[rev-vdW-DF2] CCHCHCHCO adsorbed on the Rh(111) surface precovered with 7.9 × 10^14 O atoms/cm², 1.01 nm² cell (remark: the layer rearranges into a higher form than its reference, and a lower one may exist; the search may have missed a lower arrangement of the layer): shortest interfacial C–Rh bond, adsorbate C to surface Rh = 1.94 Å, longest carbon-carbon bond length in the adsorbate = 1.49 Å, maximum C–H bond distance in the adsorbate = 1.10 Å, adsorbate C–O bond length = 1.20 Å